tetragonal Lu₂Ba₂O₅ (space group P4/mmm, No. 123), (001) in-plane biaxial strain of +3% / r2SCAN meta-GGA / mean electronic dielectric constant ε∞ 4.003 / polarization-averaged long-wavelength refractive index 2.001 / birefringence Δn (ne − no) 0.039
Sr2YFeO6 (space group Fm-3m) / DFT (PBEsol) (remark: not the ground state) / ν (Hill average) 0.321 / speed of sound (longitudinal, polycrystalline) 6.611 km s⁻¹ / vt (polycrystal) 3.391 km s⁻¹ / elastic Debye temperature θD 484.0 K
tetragonal YMg₂Sr (space group P4/mmm, No. 123) / r2SCAN meta-GGA / D(E) averaged from about 0.2 eV below to about 0.2 eV above EF 0.952 states/eV per atom / average Fermi velocity 3.145 10⁵ m/s / intraband plasma frequency ωp (isotropic average) 3.413 eV / in-plane Drude plasma frequency 3.796 eV / free-carrier plasma energy in the c direction 2.474 eV / bulk resistivity × MFP, directional mean 15.86 10⁻¹⁶ Ω m²
monoclinic Ga₃Ag₂LiO₆ (space group C2/m, No. 12) / r2SCAN meta-GGA / average volume per atom 11.6 Å³ per atom